First-principles data

compound  symmetry  system  theory  remark  result
fluorite-type Al₂Cu  -  -  PBEsol  -  lowest optical phonon at the zone centre (negative if imaginary) 264.8 cm⁻¹
Al2AsSb  R3m  +1.5% biaxial strain in the (0001) plane, other dimensions held  PET-OMat-S (machine-learned potential)  -  lowest optical phonon at the zone centre (negative if imaginary) 60.78 cm⁻¹
galena (PbS)  Fm-3m  +3.6% shear strain between [001] and [110]  PBE  -  lowest optical phonon at the zone centre (negative if imaginary) 11.38 cm⁻¹
trigonal YScGaN₃  No. 156  -  PET-OMAD-S (machine-learned potential)  -  lowest optical phonon at the zone centre (negative if imaginary) 93.83 cm⁻¹
trigonal ordered Si₀.₅Ge₀.₅  No. 156  at 1 GPa  GFN1-xTB (tight binding)  -  lowest optical phonon at the zone centre (negative if imaginary) 46.45 cm⁻¹
rhombohedral GeS  No. 160  -  PBEsol  -  lowest optical phonon at the zone centre (negative if imaginary) 94.46 cm⁻¹
CsRbBiTlCl6  F-43m  -  PBEsol  -  lowest optical phonon at the zone centre (negative if imaginary) -53.02 cm⁻¹
2H-WSSe  P63mc  +1% biaxial strain in the (0001) plane  r2SCAN+D3(BJ)  -  lowest optical phonon at the zone centre (negative if imaginary) 23.98 cm⁻¹
tetragonal Ga₂NAs  No. 115  -  PBEsol  -  lowest optical phonon at the zone centre (negative if imaginary) 101.5 cm⁻¹
CdHgBe3Se5  Imm2  -  PET-MAD-S 1.6 (machine-learned potential)  -  lowest optical phonon at the zone centre (negative if imaginary) 30.15 cm⁻¹
tetragonal RuO₂  No. 136  at 3 GPa  PBEsol  -  lowest optical phonon at the zone centre (negative if imaginary) 173.3 cm⁻¹
hcp Ru  -  -  WC  -  lowest optical phonon at the zone centre (negative if imaginary) 201.0 cm⁻¹
rhombohedral Cs₂FCl  No. 166  +1.2% biaxial strain in the (0001) plane  PBEsol  -  lowest optical phonon at the zone centre (negative if imaginary) 46.09 cm⁻¹; mean electronic relative permittivity 2.513; long-wavelength refractive index (mean over directions) 1.585; birefringence (extraordinary less ordinary index) 0.015
cubic Li₃NbS₄  No. 215  -  r2SCAN  -  lowest optical phonon at the zone centre (negative if imaginary) 93.51 cm⁻¹
tetragonal ordered In₀.₅Ga₀.₅N  No. 115  -0.5% biaxial strain in the (001) plane  PBEsol  -  lowest optical phonon at the zone centre (negative if imaginary) 144.3 cm⁻¹
WC-type WN  -  -1.5% biaxial strain in the (11-20) plane, other dimensions held  CHGNet 0.3.0 (machine-learned potential)  -  lowest optical phonon at the zone centre (negative if imaginary) 60.50 cm⁻¹
MnFeCo3Ni3  P4mm  -  SevenNet-l3i5 (machine-learned potential)  -  lowest optical phonon at the zone centre (negative if imaginary) 131.4 cm⁻¹
cubic K₂TaVO₆  No. 225  on the lattice of K2TaNbO6  MACE-MPA-0 (machine-learned potential)  -  lowest optical phonon at the zone centre (negative if imaginary) -337.0 cm⁻¹
InGaAsBi  Pmm2  -  PET-OMAD-S (machine-learned potential)  -  lowest optical phonon at the zone centre (negative if imaginary) 37.71 cm⁻¹
rhombohedral Bi₂Te₃  No. 166  +1.6% biaxial strain in the (0001) plane, other dimensions held  GFN1-xTB (tight binding)  -  lowest optical phonon at the zone centre (negative if imaginary) 42.37 cm⁻¹
L10 NiFe  No. 123  -0.75% uniaxial strain along [001]  EAM (force field)  -  lowest optical phonon at the zone centre (negative if imaginary) 384.6 cm⁻¹
trigonal RhPt₂  No. 164  -  CHGNet 0.3.0 (machine-learned potential)  -  lowest optical phonon at the zone centre (negative if imaginary) 43.62 cm⁻¹
cubic ZnCr₂O₄  No. 227  -2.4% biaxial strain in the (001) plane  MACE-MPA-0 (machine-learned potential)  not the ground state  lowest optical phonon at the zone centre (negative if imaginary) 152.9 cm⁻¹
LiNbO3-type MgSiO₃  -  -  rigid-ion Morse (force field)  -  lowest optical phonon at the zone centre (negative if imaginary) 200.0 cm⁻¹